derived from displacements and Berry phases for the dielectric response (r2SCAN) predicts that monoclinic TiNbVO6 (Cm) has a mean infrared-active phonon frequency of 46 cm-1. derived from displacements and Berry phases for the dielectric response (r2SCAN+U) gives tetragonal FeTiTaO6 (P42nm) a mean infrared-active phonon frequency of 211 cm-1. derived from displacements and Berry phases for the dielectric response (r2SCAN+U) predicts that monoclinic Bi3Fe2GaO9 (Cc) has a mean infrared-active phonon frequency of 137 cm-1. derived from displacements and Berry phases for the dielectric response (r2SCAN+U) gives triclinic CaVO3 (P-1) a mean infrared-active phonon frequency of 281 cm-1.